DFT results

Within DFT-HSE06, a missing oxygen atom adjacent to an interstitial hydrogen atom in ZrSiO4 (space group #141) (charge 0, spin 1/2, about Cs symmetry) (remark: this charge is never the stable one) is found to have a sum of H atomic spin populations of 0.14 electrons, a sum of O atomic spin populations of 0.17 electrons, a sum of Si atomic spin populations of 0.05 electrons and a sum of Zr atomic spin populations of 0.63 electrons.
Within DD-PBE0 on HSE06 geometries, scandium on the magnesium site adjacent to an interstitial hydrogen atom in B1 MgO (charge +1, spin 1/2, about C3v symmetry) (remark: this charge is never the stable one) is found to have a sum of H atomic spin populations of 0.47 electrons, a sum of Mg atomic spin populations of 0.01 electrons, a sum of O atomic spin populations of 0.47 electrons and a sum of Sc atomic spin populations of 0.04 electrons.